Computed values

Formula  Symmetry  Case  Theory  Density of states within about 0.4 eV of the Fermi level [states/eV per atom]  Spin polarisation near the Fermi level [%]  Largest spin moment on one atom [μB]
intermetallic Ti₂CrPt₉  P4/mmm, no. 123  W_Cr center, 1 in every 4 substituted  PBEsol  0.665  38.74  3.304